MnFeAuAl (space group F$\bar{4}$3m); PBEsol; DOS within ~0.4 eV of E$_{F}$: 0.569 states/eV per atom; spin polarization near the Fermi level: 19.53 %; largest atomic spin magnetic moment: 3.079 μB
MoRu (space group P-6m2), (11-20) surface, 5.5 Å film; PBEsol; average nearest-neighbor distance ⟨d$_{NN}$⟩: 2.570 angstrom; film thickness (nucleus to nucleus): 3.771 angstrom; separation of the closest pair of atoms: 2.560 angstrom
rock-salt barium oxide, (001) facet, 11.0 Å film; r2SCAN; E$_{surf}$: 0.4 J m-2
MgPbO$_{2}$ (space group P4mm), 2D form, 1 layer; PBE0@PBE; theoretical smallest valence-to-conduction band gap at the same k-point: 3.834 eV
TiW2 (space group P-3m1), (0001) surface, 8.2 Å film; PBEsol; theoretical band gap: 0.0 eV
TaMoS$_{3}$Se (space group P3m1), Bi$_\text{S}$ (site 1 of 3), 1 in 12; rev-vdW-DF2; energy of substitution: 2.4 eV
NaLiTaNbO$_{6}$ (space group R3); PBE0; theoretical band gap: 5.5 eV
Pd$_{2}$Te$_{2}$SeS (space group Pm), Cl$_\text{Se}$, 1 in 4; rev-vdW-DF2 (remark: doubtful: it includes the strain energy of another functional's geometry); energy of substitution: -0.4 eV